PBEsol gives cubic perovskite KTaO3 a calculated energy gap of 2.08 eV. In the lab, it shows a band gap of 3.5 eV (perovskite). PBEsol gives the B2 FeRh(110) surface (thickness t = 6.3 Å) a spin polarisation near the Fermi level of -42.02 % and a largest local spin magnetic moment μ_spin of 3.201 μB. HSE06 gives the (110) surface of ScInN2 (space group P4/mmm) (6.9 Å film) an EA of 3.64 eV. PET-OMAD-S (machine-learned potential) gives Zn substituting for In in InAlAs2 (space group R3m) (under -1.2% of biaxial strain in the (0001) plane ({111} on the underlying cubic axes), 1 in 7) a ΔE_sub of 0.28 eV. PBE+D3(BJ) predicts that a freestanding sheet of SnC has a VBM depth below vacuum of 4.53 eV. PBE predicts that the CuAl(110) surface (space group No. 123) (thickness t = 8.2 Å) has a workfunction of 4.44 eV. PBEsol predicts that MoWO6 (space group No. 2) has a WO3–MoO3 mixing energy (P21/c endmembers as reference) of 5.855 meV per atom. MACE-MPA-0 (machine-learned potential) predicts that In substituting for Zn in MgZnO2 (space group R-3m) (under +1% of biaxial strain in the (0001) plane ({111} on the underlying cubic axes), 1 in 7) has a ΔE_sub of 1.09 eV. PBE gives Si6GeC5 (space group No. 157) an a of 5.598 Å and a cell parameter along the c axis of 5.316 Å. PBE+D4 predicts that a Ga-on-Zn substitution (site 2 of 2) in MgCdZn2O4 (space group No. 6) (1/8 substitution) has a calculated largest spacing between adjacent energy levels near the Fermi level of 0.793 eV and a calculated energy of the lowest unoccupied state relative to the highest occupied state of 0.000 eV. PBE gives a Ta-on-Nb substitution (4-fold site) in Nb3Ga2 (space group No. 127) (1/18 substitution) a density of states within about 0.4 eV of the Fermi energy of 0.425 states/eV per atom. PBEsol predicts that Sn5SiC6 (space group P31m) has a static relative permittivity of 13.2.